Compound, System, Functional, Remark, Result
OH-covered wurtzite CoO(0001) (5.7 bridging OH/nm²) as a model for the native oxide on Co, "reaction O-H* + HfCl4 → O-HfCl3* + HCl at a full inhibitor layer of (dimethylamino)trimethylsilane (bound by SiMe3(NMe2) + H* → SiC3H9* + C2H7N; 2.8 per nm²), less one molecule per cell,, 1.40 nm² surface unit cell", optB88-vdW//r²SCAN+rVV10, "not checked against measurements; from a constrained structure, not a true saddle; the products lie above the transition state; this method nearly closes the oxide's gap", "TS energy relative to separated reactants -2.35 eV; inhibitor-induced shift in transition-state energy (inhibited minus uninhibited surface, each at its best site) -0.08 eV"
"Si(100)-(2×1), with one NH2 and one H on each dimer, and every NH2 on the same side of the row", "reaction MoOCl4 → MoCl4* + O*, 1.18 nm² cell", r²SCAN+rVV10, not checked against measurements, "energy of the adsorbed products relative to the separated reactants, with surface annealing -3.13 eV"
amorphous HfO2 with 6.7×10¹⁴ OH/cm², "reaction O-[C3H9Si]* + ZrCp(NMe2)3 → O-Zr(C5H5)(NMe2)2* + [C3H9Si]NMe2 (ZrCp(NMe2)3 = (cyclopentadienyl)tris(dimethylamido)zirconium) at a full inhibitor layer of (dimethylamino)trimethylsilane (bound by SiMe3(NMe2) + H* → SiC3H9* + C2H7N; 2.5 per nm²), 1.19 nm² surface unit cell", rev-vdW-DF2//r²SCAN+rVV10, not checked against measurements; one patch of a glass that a learned potential made, "reaction energy to the fully separated products, referenced to the separated reactants 0.12 eV"
clean Pt(111) surface, "reaction Hf(NMe2)4 → C8H23HfN4* + H* (by C-H scission; Hf(NMe2)4 = tetrakis(dimethylamido)hafnium) at a full inhibitor layer of pyridine (bound by pyridine → C5H4N* + ½ H2; 4.2 per nm²), 1.67 nm² surface unit cell", optB88-vdW//r²SCAN+rVV10, "not checked against measurements; a product has no bond to the surface, and might desorb; the inhibitors move aside, over an unknown barrier", reaction energy from the separated reactants to the adsorbed products 0.68 eV
bare TiN(100), "RuO4 adsorbed on a full inhibitor layer of octylphosphonic acid (bound by OctPO3H2 → PC8H18O3* + ½ H2; 5.0 per nm²), 1.78 nm² cell", transition-state theory on rev-vdW-DF2//r²SCAN+rVV10, not checked against measurements; its electronic state is in doubt; with estimated vibrations, Arrhenius activation energy for molecular desorption (250 °C) 3.80 eV; log10 of the first-order rate constant for molecular desorption in s⁻¹ at 150 °C -27.5; log10 of the first-order rate constant for molecular desorption in s⁻¹ at 250 °C -18.8; log10 of the first-order rate constant for molecular desorption in s⁻¹ at 350 °C -12.9
clean Ru(10-10) surface, "reaction C5H14NSi* → CH2* + C4H12NSi* at a full inhibitor layer of (dimethylamino)trimethylsilane (bound by SiMe3(NMe2) → SiC5H14N* + ½ H2; 2.2 per nm²), 0.92 nm² surface unit cell", transition-state theory on optB88-vdW//r²SCAN+rVV10, r2SCAN+rVV10 missed its lab check on layers' densities and losses; its electronic state is in doubt; r2SCAN+rVV10's magnetism here may be an artefact; the products may lie far above their lowest places; with estimated vibrations, common logarithm of the rate coefficient for the reverse process (per second) at 250 °C 8.1
amorphous Al2O3 with 7.2×10¹⁴ OH/cm², "reaction [C5H7O2]* + Hf(NMe2)4 → NMe2* + [C5H7O2]Hf(NMe2)3* (Hf(NMe2)4 = tetrakis(dimethylamido)hafnium) at a full inhibitor layer of acetylacetone (enol) (bound by Hacac + OH* → C5H7O2* + H2O; 3.6 per nm²), in-plane cell area 1.11 nm², pressure of the gas 10 Pa", transition-state theory on HSE06-D3(BJ)//r²SCAN+rVV10, "not checked against measurements; from a constrained structure, not a true saddle; one patch of a glass that a learned potential made; the product can fall back, so it assumes a further step that takes 1 s; the slab has a lower form; the top may be a constrained point on the way into the layer; with estimated vibrations", "base-10 logarithm of the per-site net rate in s⁻¹ at 150 °C, assuming no competing reactions -27.2; base-10 logarithm of the per-site net rate in s⁻¹ at 250 °C, assuming no competing reactions -23.0"
"bare TaN(100) (cubic, distorted)", "reaction Hf(NMe2)4 → Hf(NMe2)3* + NMe2* (Hf(NMe2)4 = tetrakis(dimethylamido)hafnium) at a full inhibitor layer of ethanol (bound by EtOH → C2H5O* + ½ H2; 7.8 per nm²), 1.54 nm² surface unit cell", rev-vdW-DF2//r²SCAN+rVV10, "not checked against measurements; a structure isn't fully relaxed; from a constrained structure, not a true saddle; its electronic state is in doubt; the ideal slab's distortion is peculiar to this cell; the inhibitors move aside, over an unknown barrier", "TS energy relative to separated reactants 4.37 eV; activation energy from the adsorbed state 4.87 eV; inhibitor-induced shift in transition-state energy (inhibited minus uninhibited surface, each at its best site) 6.86 eV"